DFT results

| Formula | Symmetry | Method | Calculated lowest direct bandgap [eV] |
|---|---|---|---|
| ordered GaTe$_{0.25}$Se$_{0.25}$S$_{0.5}$ | P3m1, #156 | hybrid DFT (HSE06) | 0.842 |